monoclinic Pd₆Sr₂As [C2/m]
functional: r2SCAN meta-GGA
shear modulus: 29 GPa
Young's modulus: 81 GPa